Si2GeO6 (Ima2); PBEsol (remark: doubtful: the cell and its end members may not have kept one structure); ΔH_mix relative to SiO2 (Ibam) and GeO2 (Ibam) 2.850 meV per atom
SiGeO4 (C2); MS2 (remark: doubtful: it includes the strain energy of another functional's geometry); ΔH_mix relative to SiO2 (Ibam) and GeO2 (Ibam) 13.19 meV per atom